DFT results

r2SCAN+rVV10 gives Mo2SSe3 (P-3m1) a formation energy per atom of -0.57 eV/atom. PBEsol+D3 gives Cd2AsCl (I-42d) an electron effective mass m* of 0.08 m₀.